Simulation summary

At the r²SCAN level, Mg on Hf's site in a stack of monoclinic HfO2(010) between TiN(001) electrodes (3.2 Å from the electrode's outer plane at interface 1, in the monoclinic HfO2, at a site bonded to 7 O, 9.4×10¹³ per cm²) (remark: one site in one model; not checked against measurements) shows a formation energy at the electrode's Fermi level (against hcp Mg and hcp Hf) of 1.08 eV.